Q: What does rev-vdW-DF2 give for the band of the O-H stretch of OH bonded to Si (one mode per cell) at the reacting site before the step O-SiMe3* + AlMe2(OiPr) → O-AlMe(OiPr)* + SiMe4 (earlier: SiMe3(NMe2) binds at O-H and loses NMe2 as HNMe2) on α-cristobalite SiO2(101) with 4.9 single silanols per nm² (1.6 nm² cell)?
A: The bond length averaged over the stretching bonds is 0.974 angstrom.